Simulation summary

## interstitial Be in amorphous Ni<sub>50</sub>Zr<sub>50</sub>, optimized from starting points in the largest free-volume pockets, avg. over sites
r2SCAN results
remark: not checked against measurements; a learned potential made the glass; other atoms move most in some hops
solution energy at the saddle point of the lowest-barrier hop, relative to bulk Be: 0.53 eV

## Mo2C in Pbcn, K on Mo's site
r2SCAN results
partial charge on potassium from Bader analysis: 0.53 e
atomic magnetic moment of potassium: 0 μB
relaxation volume ΔV<sub>rel</sub>: 9.6 Å³
d<sub>min</sub>(K-C): 2.35 Å
d<sub>min</sub>(K-Mo): 2.83 Å